O_i near the SiO2/4H-SiC(11-20) interface, 1.4 Å into the 4H-SiC from interface 1, bonded to 2 Si at charge +2, bonded to 3 Si at charge -2 / TASK (remark: one site in one model; one charge is only metastable; includes a wider rearrangement of the stack; the defect moves or rebonds away from this site; the same calculation in HSE06 missed its lab check) / transition level above valence band of 4H-SiC (0/-1) 3.52 eV / transition level above valence band of 4H-SiC (0/-2) 3.31 eV / transition level above valence band of 4H-SiC (-1/-2) 3.09 eV